First-principles data

Compound & Space group & System & Method & Result \\
\hline
CuPt2AgAl4 & Cmmm, #65 & in the CuPt2NiAl4 lattice & r²SCAN & density of states within about 0.2 eV of the Fermi level 0.214 states/eV per atom \\
corundum-type Ti2O3 & - & uniaxial strain ε = +3% along [1-100] & GFN1-xTB (tight binding) & density of states within about 0.2 eV of the Fermi level 1.896 states/eV per atom; energy relative to the unstrained cell 4.278 meV/atom; uniaxial stress, positive in tension 4.754 GPa \\
ZrTiSnSe6 & P3m1 & - & r2SCAN+rVV10 & volume 24.8 Å³/atom \\
diamond cubic Si & Fd-3m, #227 & - & PET-MAD-S 1.6 (machine-learned potential) & energy relative to the P43212 structure -245.6 meV/atom \\